LDA run on copper zinc chloride Cu2ZnCl4 (I-42m) (remark: doubtful: it includes the strain energy of another functional's geometry) finished: ΔH_f = -0.8 eV/atom
PBEsol run on Ge3NiPdRu2Si (Cm) finished: ΔH_f = -0.4 eV/atom
rev-vdW-DF2 run on calcium selenide Ca4Se3 (R-3m) finished: ΔH_f = -1.8 eV/atom
HSE06 run on calcium iron nickel silicide CaFeNiSi2 (F222) (remark: doubtful: it includes the strain energy of another functional's geometry) finished: ΔH_f = -0.3 eV/atom
LDA run on strontium palladium oxide SrPd2O6 (P-31m) finished: ΔH_f = -1.1 eV/atom
PET-OMat-S (machine-learned potential) run on YNi intermetallic (P6_3/mmc) finished: ΔH_f = -0.4 eV/atom
rev-vdW-DF2 run on S2Se6Sn3W (P3m1) finished: ΔH_f = -0.3 eV/atom
LDA run on lead calcium sulfide PbCa3S4 (Cmmm) (remark: doubtful: it includes the strain energy of another functional's geometry) finished: ΔH_f = -1.9 eV/atom